## OH-terminated α-cristobalite SiO2(101) with 4.9 single Si-OH groups per nm², band of the C-O stretch of CO bonded to Ru (the higher in wavenumber of 2 such; one mode per cell) at the reacting site before the step O-Ru(C5H5)(CO)2* + H2O → O-Ru(OH)(CO)2* + CpH (earlier: RuCpEt(CO)2 binds at O-H and loses Et as C2H6), 1.6 nm² cell
r2SCAN+rVV10 results
remark: such values missed their lab check in r2SCAN+rVV10
band position (harmonic approximation): 2098 cm^-1
harmonic wavenumber with deuterium substituted for hydrogen: 2098 cm^-1